Compound; Space group; System; Method; Transverse acoustic velocity vT in polycrystalline form [km s⁻¹]; Elastic Debye temperature θD [K]
ordered Li₂Se₀.₂₅S₀.₇₅; Pm-3m, No. 221; -; PET-OMAD-S (machine-learned potential); 3.814; 500.9
L12 PdAu₃; -; -; PBEsol; 1.252; 167.0
ordered BeSe₀.₇₅S₀.₂₅; P-43m, No. 215; -; PET-OMAD-S (machine-learned potential); 3.720; 484.6
InAlO₃; R3m, No. 160; (0001)-plane biaxial strain: -2.4%; PBEsol; 3.929; 596.8